Computed values

AgCdLi₂ (No. 216) by PBEsol → C44 33.03 GPa
Al₆Co₂Pt (No. 71) by PET-OMat-S (machine-learned potential) → B_0 119 GPa
S₄SbV (No. 187), AFM, alternating (101̄0) planes by vdW-DF-cx (remark: doubtful: it includes the strain energy of another functional's geometry) → ΔE with respect to the FM-initialized state 26.39 meV per V atom
Ag6ZnIn (P4/mmm) by PET-MAD-S 1.6 (machine-learned potential) → ΔE_f 0.0 eV/atom
As₂MgSn (No. 160), ε = +1.5% along [112̄0], all other strain components zero by r2SCAN+D3(BJ) (remark: doubtful) → DOS within ~0.2 eV of E_F 0.038 states/eV per atom
N₂SiZn (No. 187), under 6 GPa by r2SCAN+rVV10 → DOS within ~0.2 eV of E_F 0.344 states/eV per atom, mean Fermi speed 3.931 10⁵ m/s
CsRbSCl6 (P4/nmm) by LDA → calculated bandgap 2.1 eV
RuO4 (C2/c) by r2SCAN+D3(BJ) (remark: doubtful) → hole effective mass (harmonic mean over directions) 4.444 m₀